Simulation summary

Compound & Symmetry & Case & Theory & Remark & Result \\
\hline
antiperovskite Y3AlC & - & N_C defect, 1 in 8 & MACE-MPA-0 (machine-learned potential) & - & substitution energy -2.48 eV \\
CdH2F4 & Fddd, No. 70 & - & DFT-PBEsol & - & formation energy -1.90 eV per atom \\
TaRu2Ge(100) surface & I4/mmm, No. 139 & 4.1 Å film & hybrid DFT (HSE06) & - & work function 4.30 eV \\
CuSn2(110) surface & Fm-3m, No. 225 & 11.3 Å film & r²SCAN+SOC & doubtful & density of states within about 0.2 eV of the Fermi level 0.473 states/eV per atom \\
Ga6N2PAs3 & P1 & S substituting for N (site 2 of 2), 1 in 4 & hybrid DFT (HSE06) & - & density of states within about 0.4 eV of the Fermi level 0.084 states/eV per atom \\
SrMg3SnN4(010) surface & Cm, No. 8 & 6.9 Å film & DFT (r2SCAN) & - & ionization energy 4.07 eV \\
Y2Ni4AlSi3 & C222 & - & DFT (LDA) & - & density of states within about 0.4 eV of the Fermi level 0.596 states/eV per atom \\
PdSiSe3 & C2/m, No. 12 & - & r²SCANh & - & calculated band gap 1.74 eV \\